crystal, case, method, remark, result
interstitial-type O defect near the boundary of non-crystalline Al2O3 on non-crystalline InGaZnO4, "1.5 Å into the amorphous InGaZnO4 from interface 2, bonded to 1 In + 2 O at charge +2, bonded to 1 Al + 1 Ga + 1 In + 1 Zn at charge -2", r2SCAN, one site in one model; the glass itself may hold the carrier; includes a wider rearrangement of the stack; not converged with the cell's size; its depth differs with its charge; the same calculation in HSE06 missed its lab check, transition level above valence band of amorphous InGaZnO4 (+1/-2) 0.65 eV
V_O with added Se near the a-SiO2/a-InGaZnO4 interface, 1.3 angstroms inside the InGaZnO4 (amorphous) from interface 1, HSE06, one site in one model; a metastable level; the glass itself may hold the carrier; includes a wider rearrangement of the stack; this method missed its lab check, transition level above valence band of amorphous InGaZnO4 (+2/+1) 2.50 eV